First-principles data

Task: estimate the HSE06 on r²SCAN geometries result for an O atom (bonded to 2 In and 2 Zn at 2.01 to 2.28 Å) in amorphous In-Ga-Zn oxide (In:Ga:Zn = 1:1:2) (defect-free, quenched sample 8) (remark: such values missed their lab check; a learned potential made the glass).
Answer: C_Q(¹⁷O) -4.65 MHz